[DFT-PBEsol] (0001) surface of β-Si3N4 bearing 6.0 NH2 and 6.0 NH per square nanometer, band of the antisymmetric deformation of CH3 bonded to N (12 modes per cell) at the reacting site after the step N-H* + Hf(NMe2)4 → N-Hf(NMe2)3* + HNMe2, 1.5 nm² cell (remark: such values missed their lab check in r2SCAN+rVV10; the product may have lower forms): intensity-weighted band centre (harmonic) = 1408 cm^-1
[ωB97M-V/SMD//B3LYP-D4] the aqueous cleavage of the Ge-O bond of Ge(OH)3-OGeH3 (a cluster model of GeO2) by water, 3 further explicit waters, in pure water, associative path (remark: this method missed its lab check): ΔG‡ at 25 °C (maximum rise in G from the reactants or any prior minimum) = 66.4 kJ mol⁻¹, common logarithm of the transition-state theory (TST) rate per bond per second in pure water at 25 °C = 1.2